DFT results

When Ga(OH)2(H2O)-SbH2 in an aqueous medium (starting species, no attack yet on the dash-marked bond) is calculated with B3LYP-D4/C-PCM, the length of the Ga–Sb bond to the leaving group is 2.626 angstrom.
We ran B3LYP-D4/C-PCM on the second transition state (TS2) in the mechanism by which HF cleaves the Ga–Sb bond of GaCl2(H2O)-SbH2 (a cluster representing GaSb) in water (3 further explicit waters, etchant at 1 mol/L, a path on which the metal first binds the new group; at this point: H transfer) and found that its length of the Ga–Sb bond to the leaving group is 2.620 angstrom and its magnitude of the imaginary wavenumber is 502 cm-1.
We ran B3LYP-D4/C-PCM on the first intermediate in the aqueous cleavage of the Ga-Sb bond of GaCl2(H2O)-SbH2 (a cluster model of GaSb) by HF (3 further explicit waters, etchant at 1 mol/L, a path on which the metal first binds the new group; at this point: with the bond whole and a new group other than water on the metal) and found that its length of the Ga–Sb bond to the leaving group is 2.630 angstrom, its new Ga–F bond length is 1.897 angstrom and its angle subtended at the central atom by the added group and the leaving group is 111 degrees.
When intermediate 1 in the scission of the Ga-Sb bond of GaSb (cluster model Ga(OH)2(H2O)-SbH2) by H3PO4 in an aqueous medium (3 further explicit waters, etchant at 1 mol/L, a path on which the metal first binds the new group; at this point: with the bond whole and a new group other than water on the metal) is calculated with B3LYP-D4/C-PCM, the length of the Ga–Sb bond to the leaving group is 2.609 angstrom.